DFT results

At the r2SCAN with hybrid band edges level, amorphous Si0.8Y0.2O1.9 on GaN (remark: a learned potential made the glass) shows a ΔEv (GaN relative to Si0.8Y0.2O1.9) of 1.89 eV.